optB88-vdW//rev-vdW-DF2 gives the reaction Mo(N(CH3)2)4* → Mo(CH3NCH2)(N(CH3)2)3* + H* on Si-terminated tetragonal MoSi2(112) precovered with 3.6 N(CH3)2 per nm² (1.65 nm² surface supercell) (remark: the same calculation in rev-vdW-DF2 missed its lab check on clean surfaces' barriers) an activation barrier from the adsorbed reactant of 1.02 eV and an energy of the transition state relative to the gas-phase reactant of 0.05 eV.

optB88-vdW//rev-vdW-DF2 predicts that the reaction H2* + Cl* → HCl* + H* on Al-terminated Al3Ti(110) precovered with 11.4 Cl per nm² (1.4 nm² surface supercell) (remark: the same calculation in rev-vdW-DF2 missed its lab check on clean surfaces' barriers; the surface itself rearranges; an adsorbed state may be short-lived; the layer rearranges into a lower form than its reference; the layer has a lower arrangement that the search missed; the barrier may be far too high, as the path may not begin at the reactant's lowest pose; the layer rearranges into a higher form than its reference, and a lower one may exist; may include a further rebuilding of the surface; a lower path, on which other bonds change too, may exist; a lower path may have been missed) has an activation barrier from the separately adsorbed reactants of 2.90 eV.

HSE06 ΔSCF on r²SCAN+rVV10 geometries predicts that a C atom (in C12H33N4Zr; bonded to 3 H and C; C-C 1.51 Å) of reacted Zr(NEtMe)4 (turned into C12H33N4Zr (with H from the slab, on O)) on amorphous Al2O3 with a surface OH density of 7.2 nm⁻² (at a coverage of 0.45/nm²) (remark: its lab check passed, but had no case like this; one small patch, and a learned potential made the glass; the surface is metastable, as it has a lower form; other products may be lower) has a core-level C 1s binding energy (from the vacuum level of the adsorbate-free surface, calibrated to one measured line) of 290.54 eV.

ωB97X-D3(BJ) gives the transition state of the gas-phase reaction Ti(N(CH3)2)4 + SiH3NHSiH3 → Ti(N(SiH3)2)(N(CH3)2)3 + HN(CH3)2 (singlet path, step 2 of 2; second reactant: a molecular model of an imide bridge; surface modeled: silicon nitride) a Ti-N distance (bond that the reaction breaks) of 2.11 Å, a Ti-N Mayer bond order (bond that the reaction breaks) of 0.57, a H-N distance (bond that the reaction breaks) of 1.51 Å, a H-N Mayer bond order (bond that the reaction breaks) of 0.30, a Ti-N distance (bond that the reaction forms) of 3.25 Å and a Ti-N Mayer bond order (bond that the reaction forms) of 0.09.

LAK on r²SCAN geometries gives an O atom (bonded to 3 Ga at 1.82 to 2.09 Å) (the higher in coupling of 2 such) in Ga2O3 in the amorphous state (pristine, quenched model 6) (remark: such values missed their lab check; a learned potential made the glass) a quadrupole coupling C_Q of ¹⁷O of 5.22 MHz.

DFT-PBEsol gives randomly placed Pd atoms on Al sites in Al3Sc in Pm-3m (12.0 per 100 lattice sites, or 16% of the Al sites) a density of states at the Fermi level of 0.43 states/(eV atom).

DFT-r2SCAN predicts that a carbon dangling bond (three silicon neighbors) with added oxygen near the interface between SiO2 and the polar faces of 4H-SiC (in the 4H-SiC, 0.9 Å away from interface 2 with SiO2, C face (000-1)) (remark: one site in one model; the site was built around H, so may be tight; a lower structure may be missing; the passivant also bonds to other atoms; not checked against measurements) has a binding energy (positive if bound) relative to a free O atom (charge -1 before and after) of 3.88 eV and a binding energy (positive if bound) relative to a free O atom (Fermi level at the CBM of 4H-SiC) of 3.88 eV.

DFT-PBEsol gives the band of the C-H stretch of CH bonded to two C and Pt (the lower in wavenumber of 2 such; one mode per cell) at the reacting site after the step Pt(MeCp)Me3 → Pt(MeCp)Me2* + Me* on Ru(0001), with a quarter layer of O in hcp hollows (2×2) (1.0 nm² supercell) (remark: such values missed their lab check in r2SCAN+rVV10; the product may have lower forms) a harmonic wavenumber of 2744 cm-1.

HSE06 ΔSCF on r²SCAN+rVV10 geometries gives a surface Zn atom (bonded to 3 O, and to N of the adsorbate; 1.0 Å below the adsorbate-free surface's top heavy atom) beside intact adsorbed HfCp(NMe2)3 on hydroxylated wurtzite ZnO(0001) (5.6 bridging OH/nm²) (at a coverage of 0.92/nm²) (remark: its lab check passed, but had no case like this; the slab has an unscreened polarization field; partly dissociated, with a bond stretched by over 18%; the slab's own field lowers the top's lines by roughly 0.2 eV against the substrate's; a bond of the surface opens; less sure, as electrons probably drifted into a level that the hole pulls down) a core-level Zn 2p3/2 binding-energy shift (relative to the substrate's own line) of 0.11 eV.

rev-vdW-DF2 gives HOAc on a clean IrO2(110) surface (coverage 0.83 per nm², reacted: split into C2H3O2 (on Ir) and H (on O), 1 O-H bond opened) (remark: the same calculation in r2SCAN+rVV10 missed its lab check; the thin slab distorts; other products may be lower) a reactive adsorption energy from the gas (negative if exothermic) of -3.45 eV.

TASK on r²SCAN+rVV10 geometries gives a shorted capacitor of polar (Pca21) Hf0.5Zr0.5O2 (111) between Ru(0001) electrodes (6 cation planes thick, ordered alloy, hcp Ru strained to fit the film, abrupt single-domain model, polarization counted from cubic fluorite, with W in place of the metal of the electrode's first plane at its top interface) (remark: not checked against measurements; such voltages were far off in lab checks, mostly with the wrong sign) a built-in voltage (top electron barrier minus bottom, at zero displacement field) of -0.57 V.

LAK on r²SCAN geometries predicts that an O atom (bonded to 2 In and 2 Ga; 3.50 Å from the defect) at interstitial H (charge -1; as a hydroxyl; nearest metals Ga at 2.5 Å, In at 2.7 Å, In at 2.8 Å, In at 3.0 Å and In at 3.1 Å) in amorphous In-Ga-O with In:Ga = 2:1 (remark: such values missed their lab check; a learned potential made the glass; it may ionize in a larger cell; metals trap two of the electrons, and in HSE06 such forms are almost never as stable as charge +1; includes a lasting rearrangement of the glass) has a quadrupole coupling C_Q of ¹⁷O of -2.11 MHz.